{"formula": "clean hexagonal La2O3(0001)", "case": "ordered monolayer of the thiol C18H38S (R-SH → RS* + H*, R = octadecyl, H* on a surface anion), 2.99 molecules per nm², 2 per cell", "xc": "rev-vdW-DF2", "remark": "includes a rearrangement of the surface", "number of gauche torsions along the tails, Ng [per cell]": 0, "number of adsorbate–surface bonds averaged over the molecules [per molecule]": 2.5, "mean S_ads–La_surf bond length [Å]": 3.08}
{"formula": "bare NiAl(110)", "case": "ordered monolayer of the alcohol C18H38O (R-OH → RO* + ½ H2, R = octadecyl), 4.33 molecules per nm², 1 per cell", "xc": "rev-vdW-DF2", "number of gauche torsions along the tails, Ng [per cell]": 0, "number of adsorbate–surface bonds averaged over the molecules [per molecule]": 2, "mean O_ads–Al_surf bond length [Å]": 1.98}